Computed values

r2SCAN+U run on Ag3Mn2F7 (Amm2) finished: V/N = 14.2 Å³/atom